Simulation summary

Compound  Space group  System  Method  Remark  Substitution energy [eV]
AlIn$_3$NSb$_3$  R3m, rhombohedral  Se substitutional on N, at a (0001) biaxial strain of +1.2% (ordered structure's axes), site fraction 1/4  MACE-MPA-0 (machine-learned potential)  -  -1.41
Nb  Im-3m  W substituting for Nb, 1 in 32  r2SCAN meta-GGA  doubtful  -0.06
InGaO$_3$  P1, triclinic  Hg substitutional on Ga (4-fold site), on 1 of 6 sublattice sites  rSCAN  doubtful: it includes the strain energy of another functional's geometry  5.82
Mo$_5$B$_2$Si  Fmmm, orthorhombic  Ga substitutional on Si, on 1 of 4 sublattice sites  r2SCAN meta-GGA  doubtful: it includes the strain energy of another functional's geometry  0.89
pyrochlore lanthanum dititanate  Fd$\bar{3}$m, cubic  Ce substitutional on La, on 1 of 8 sublattice sites  DFT (PBE)  -  0.30
MgCdHgS$_3$  P3m1, trigonal  In substitutional on Hg, on 1 of 4 sublattice sites  DFT (PBEsol)  -  -0.23
Ta  Im-3m  Zr substituting for Ta, 1 in 32  rVV10  doubtful: it includes the strain energy of another functional's geometry  0.54
alpha-GeTe  R3m  Ga substituting for Ge, 1 in 16  SCAN  doubtful: it includes the strain energy of another functional's geometry  -0.05
CdHgZn$_2$S$_4$  P3m1, trigonal  Sb substitutional on Zn (site 2 of 2), on 1 of 8 sublattice sites  r²SCAN+rVV10  doubtful: it includes the strain energy of another functional's geometry  3.56
TiSi$_4$C$_5$  R3m, rhombohedral  P substitutional on C (site 2 of 5), on 1 of 20 sublattice sites  DFT-LDA  doubtful: it includes the strain energy of another functional's geometry  1.30
Ti4Pt4Ge3Si  Amm2  Sc substituting for Ti (site 2 of 3), 1 in 8  DFT (PBEsol)  -  -0.04
InPS4  I-4  Si substituting for P, 1 in 5  DFT (PBEsol)  doubtful: it includes the strain energy of another functional's geometry  0.06
IrRh$_2$Al$_3$  C2/m, monoclinic  Cd substitutional on Al (next to 2 Ir and 6 Rh), on 1 of 12 sublattice sites  DFT (PBE)  doubtful: it includes the strain energy of another functional's geometry  2.25
Cd$_2$SeTe  R3m, rhombohedral  As substitutional on Te, on 1 of 7 sublattice sites  PET-OMAD-S+D3(BJ) (machine-learned potential)  -  1.20
TiGeSi  F222, orthorhombic  As substitutional on Si, on 1 of 12 sublattice sites  DFT (PBEsol)  -  -0.07
Pt2GeSi  Pm  In substituting for Ge (site 4 of 4), 1 in 8  PET-MAD-S 1.6 (machine-learned potential)  -  -0.26
Al$_5$P$_4$As  R3m, rhombohedral  C substitutional on P (site 1 of 4), on 1 of 12 sublattice sites  r2SCAN meta-GGA  doubtful: it includes the strain energy of another functional's geometry  2.57
InGaNSb  R3m, rhombohedral  Si substitutional on Ga, on 1 of 7 sublattice sites  DFT (PBE)  -  -0.12
Ta$_2$VC$_3$  C2/m, monoclinic  Ti substitutional on Ta, on 1 of 10 sublattice sites  MACE-MPA-0 (machine-learned potential)  -  -0.92
ThOSe  P4/nmm  S substituting for Se, 1 in 8  r²SCAN+rVV10  -  -0.43
Ge$_2$STe  Cm, monoclinic  In substitutional on Ge (site 4 of 4), on 1 of 16 sublattice sites  r2SCAN meta-GGA  doubtful: it includes the strain energy of another functional's geometry  -0.31
GaAl$_5$P$_3$As$_3$  P1, triclinic  Sb substitutional on As (site 2 of 3), on 1 of 6 sublattice sites  rSCAN  doubtful: it includes the strain energy of another functional's geometry  0.97
SnGeO$_4$  Pmn2$_1$, orthorhombic  Bi substitutional on Ge, on 1 of 4 sublattice sites  PET-OMat-S (machine-learned potential)  -  2.53
hafnium disulphide  -  I substitutional on S in a sheet, on 1 of 24 sublattice sites  DFT (PBEsol)  doubtful  0.58
cubic BaSnO3  Pm-3m  Cl substituting for O, 1 in 24  DFT-LDA  -  3.61
BiRuO$_3$  R3c, rhombohedral  Cd substitutional on Bi, on 1 of 6 sublattice sites  DFT (PBE)  -  -0.06
In$_3$NP$_2$  P3m1, trigonal  S substitutional on N, on 1 of 4 sublattice sites  DFT (PBEsol)  -  -2.32
vanadium(IV) selenide  P$\bar{3}$m1, trigonal  Cl substitutional on Se, on 1 of 18 sublattice sites  PBE+D3(BJ)  -  -0.96
HfSnS$_2$Se$_2$  P3m1, trigonal  Sb substitutional on S (next to 3 Hf), on 1 of 8 sublattice sites  DFT-LDA  doubtful: it includes the strain energy of another functional's geometry  3.01
GeSi$_3$C$_3$Sn  P3m1, trigonal  B substitutional on C (next to 3 Si and 1 Sn), on 1 of 12 sublattice sites  PET-OMat-S (machine-learned potential)  -  -0.94
iridium(IV) sulfide  Pnma, orthorhombic  P substitutional on S (site 4 of 4), on 1 of 32 sublattice sites  revPBE  doubtful: it includes the strain energy of another functional's geometry  0.61
Zr$_3$ScN$_4$  Pm$\bar{3}$m, cubic  O substitutional on N (next to 2 Sc and 4 Zr), on 1 of 16 sublattice sites  SevenNet-l3i5 (machine-learned potential)  -  -1.73